DFT results

Within LDA, ordered GeS$_{0.25}$Se$_{0.75}$ [Pm] is found to have an electron effective mass of 0.19 m0.
Within PBE0@PBE, Ba$_3$ReH$_7$ [P6$_3$/mmc] (at the lattice parameters of Sr$_3$ReH$_7$) is found to have a calculated minimum direct band gap of 2.188 eV.